First-principles data

compound & system & method & remark & E$_{vac}$ − E$_{VBM}$ [eV] \\
\hline
In$_3$GaSe$_3$S & 2D sheet & r²SCAN & doubtful & 6.20 \\